{"formula": "Al2HgSeTe3", "sg": "P1", "xc": "PET-OMat-S (machine-learned potential)", "energy of formation [eV/atom]": -0.5}
{"formula": "RhW", "sg": "Pmma", "xc": "HSE06", "density of states within about 0.2 eV of the Fermi level [states/eV per atom]": 0.592, "mean Fermi velocity [10⁵ m/s]": 5.957}
{"formula": "AlRhTaZn", "sg": "F-43m", "xc": "PBEsol+DMFT", "largest lasting moment of a d shell in the paramagnet [μB]": 0.000, "largest instantaneous moment of a d shell [μB]": 1.195, "mass enhancement of the quasiparticles": 1.024}
{"formula": "AgInSb", "sg": "Ima2", "xc": "PBEsol", "density of states within about 0.2 eV of the Fermi level [states/eV per atom]": 0.419, "shear modulus (Hill average) [GPa]": 13.71, "Young's modulus (Hill average) [GPa]": 38.62, "Drude plasma energy (mean over directions) [eV]": 6.103, "resistivity times mean free path, ρλ (mean over directions) [10⁻¹⁶ Ω m²]": 12.26, "Poisson's ratio (Hill average)": 0.408}